First-principles data

matlockite-type BaFBr (P4/nmm) by DFT (PBEsol) -> static dielectric constant 9.1